Calculated properties

At the LAK on r2SCAN geometries level, an O atom (bonded to 4 In; 2.53 Å from the defect) at an O vacancy (charge 0; the missing O was bonded to 4 In; nearest metals In at 2.0 Å, In at 2.0 Å, In at 2.5 Å, In at 3.0 Å and Zn at 3.4 Å) in In-Ga-Zn oxide (amorphous, 10:1:1 metal atomic ratio) (remark: such values missed their lab check; a learned potential made the glass; it may ionize in a larger cell) shows a ¹⁷O quadrupolar coupling constant C_Q of -1.75 MHz.

According to r2SCAN with HSE06 band edges, Ge substituting for Si in tetragonal Hf1 O4 Si1 (I4$_1$/amd) (remark: the host's gap may be too narrow) has a (0/2-) CTL above the VBM of 5.92 eV and a (0/2-) CTL below the CBM of 1.33 eV.

At the DD-PBE0 level, a-In-Ga-Zn-O (In:Ga:Zn = 1:1:2) containing an F_i defect (fluoride when the charge is -1, F bridging Zn, Zn and In at 2.05, 2.36 and 2.53 Å respectively, Fermi level at the CB minimum, μ_F taken from ½F$_2$) (remark: a learned potential made the glass; not checked against measurements; one site in one model) shows an energy required to form the defect in charge state -1 of -3.50 eV.

According to RPBE on rescaled rev-vdW-DF2 geometries, S in place of one Ni atom 3.8 Å below the Ni-terminated δ-Ni2Si(100) surface (axes b < a < c, S relaxes off the site) (remark: the same calculation in rev-vdW-DF2 missed its lab check on pure metals; the clean slab may be magnetic) has a substitutional formation energy (S from H$_2$S(g) − H$_2$(g), Ni to ferromagnetic solid Ni) of 2.34 eV.

At the HSE06 at r2SCAN's lattice level, Na substituting for Zn next to interstitial H in zincblende ZnS (F$\bar{4}$3m) (defect charge 0, point group C3v) shows a d(H–S) at the defect (64-atom host supercell, 1 k-point) of 1.346 Å and an average distance between the defect Na and its 3 neighbouring S atoms in a supercell of 64 lattice sites sampled at a single k-point of 2.517 Å.

According to DFT (r2SCAN), cubic Al (Fm$\bar{3}$m) ([110] compression with full transverse and shear relaxation) has a separation r(Al–Al) of the neighboring atoms pulled apart most under compression to 10% strain of 2.892 Å and a separation r(Al–Al) of the neighboring atoms pulled apart most under compression to 12% strain of 2.907 Å.

At the DFT (r2SCAN) level, interstitial oxygen in amorphous InGaZnO$_4$ (site giving a peroxo group in the 0 state, bound through one O to two In at 2.16 and 2.40 Å and through the other to Ga at 1.86 Å and In at 2.24 Å, E$_F$ at the CB edge, μ_O taken from ½O$_2$) (remark: a learned potential made the glass; not checked against measurements, and a related check on crystals missed; one site in one model; the holes would rather be in the valence band) shows an energy required to form the defect in charge state 0 of 0.85 eV.

According to r2SCAN+SOC + Boltzmann transport, fluorite-type AuGa$_2$ (remark: the same calculation in r2SCAN missed its lab check) has a carrier mean free path of the electrons at 295 K, as the ρλ product over the electron-phonon resistivity of 10.2 nm and a current-weighted mean electron scattering length λ$_{mfp}$ at 295 K of 10.9 nm.